Task: estimate the r2SCAN meta-GGA result for VNiGa in I4mm.
Answer: net magnetic moment μ 0.00 Bohr magnetons per atom

Task: estimate the r2SCAN+U result for Ba4La2Cu2O9 in P-4n2.
Answer: net magnetic moment μ 0.00 Bohr magnetons per atom

Task: estimate the r2SCAN+rVV10 result for InCr2Te4 in Fd-3m.
Answer: net magnetic moment μ 0.97 Bohr magnetons per atom

Task: estimate the r2SCAN+U result for TlNi(SO4)2 in C2/m.
Answer: net magnetic moment μ 0.08 Bohr magnetons per atom

Q: What does r2SCAN meta-GGA give for Ti6CuAl3 in P21/m?
A: The net magnetic moment μ is 0.00 Bohr magnetons per atom.

Q: What does r2SCAN+U give for Rb4Np3O10 in I4/mmm?
A: The net magnetic moment μ is 0.29 Bohr magnetons per atom.

Task: estimate the r2SCAN meta-GGA result for ScTi in Amm2.
Answer: net magnetic moment μ 0.01 Bohr magnetons per atom

Task: estimate the r2SCAN+rVV10 result for K5Pa3Se8 in R-3m.
Answer: net magnetic moment μ 0.00 Bohr magnetons per atom

Q: What does r2SCAN meta-GGA give for Hf2Co2Ga in Immm?
A: The net magnetic moment μ is 0.31 Bohr magnetons per atom.

Q: What does r2SCAN meta-GGA give for HfMnAl in Amm2?
A: The net magnetic moment μ is 0.33 Bohr magnetons per atom.

Q: What does r2SCAN meta-GGA give for Rb3Ag2PdF9 in P-3m1?
A: The net magnetic moment μ is 0.00 Bohr magnetons per atom.

Q: What does r2SCAN+U+rVV10 give for AgVI3 in R-3?
A: The net magnetic moment μ is 0.60 Bohr magnetons per atom.